First-principles data

At the GGA-PBE level, orthorhombic CsGeI2Br (space group No. 25) shows a density of 4.405 g/cm3 and an average distance from each atom to its closest neighbor of 3.136 angstrom.
At the PBE+D3(BJ) level, LaOBiTe2 (space group P4/nmm) shows an average volume per atom of 29 A^3/atom.
According to PET-OMat-S (machine-learned potential), trigonal AuBiSe2 (space group No. 156) has an average volume per atom of 32 A^3/atom.
According to GGA-PBEsol, orthorhombic WMo2Si6 (space group No. 21) (+1% uniaxial strain along [100]) has an E_strained − E_unstrained of 1.580 meV atom⁻¹ and a uniaxial tensile stress (negative in compression) of 3.781 GPa.
At the PBEsol+U level, tetragonal TeO2Se (space group No. 123) shows a density of states within about 0.2 eV of the Fermi energy of 0.769 states/eV per atom and an average Fermi velocity of 3.619 10⁵ m/s.
At the PET-OMat-S (machine-learned potential) level, trigonal CdCuS2 (space group No. 156) (remark: without LO-TO splitting) shows a highest optical phonon frequency at Γ of 305 1/cm.
According to MACE-MPA-0 (machine-learned potential), rhombohedral MgZn5Se6 (space group No. 146) has a lowest ω_opt(Γ) (< 0 if imaginary) of 52.06 1/cm.
At the GGA-PBEsol level, a free-standing 2D crystal of MgZnBr4 (on the lattice of MgCdBr4) shows an electron affinity (EA) of 3.8 eV.
According to LDA (VWN), tetragonal SnGe (space group No. 119) (-1% biaxial strain in the (110) plane) has a density of states within about 0.2 eV of the Fermi energy of 0.457 states/eV per atom and an average Fermi velocity of 12.23 10⁵ m/s.
According to r²SCAN, rhombohedral ZrWN2 (space group No. 166) has an enthalpy of formation of -0.9 eV per atom.
At the HSE level, a free-standing 2D crystal of Pt3S3Te2Se (+1% biaxial strain in its plane) (remark: doubtful) shows an ionization potential of 5.5 eV.
At the GGA-PBEsol level, hexagonal CdZnSi (space group No. 187) (at 8 GPa) shows a density of states within about 0.2 eV of the Fermi energy of 0.349 states/eV per atom.